Computed values

Task: estimate the r2SCAN ΔSCF on r2SCAN+rVV10 geometries result for a surface Co atom (bonded to 9 Co, and to Mg of the adsorbate; level with the adsorbate-free surface's top heavy atom; one of 3 alike) beside reacted MgCp2 (split into C5H5Mg (on Co) and C5H5 (on Co)) on clean Co(0001) surface (surface coverage 1.19 nm⁻²) (remark: its lab check passed, but had no case like this; its calibration, in a metal, may not carry over; other products may be lower; about the mean of a spin-split line).
Answer: Co 2p3/2 core-electron binding energy (CEBE) from E$_{F}$ on a scale anchored to one measured line 778.37 eV

Q: What does RPBE ΔSCF on r2SCAN+rVV10 geometries give for a surface Co atom (bonded to 7 Si, and to S of the adsorbate; 0.5 Å below the adsorbate-free surface's top heavy atom) beside intact adsorbed thiophene on CoSi$_{2}$(111) (bare, Si-Co-Si termination) (surface coverage 0.91 nm⁻²) (remark: its lab check passed, but had no case like this; its calibration, in a metal, may not carry over)?
A: The Co 2p3/2 core-electron binding energy (CEBE) from E$_{F}$ on a scale anchored to one measured line is 778.55 eV.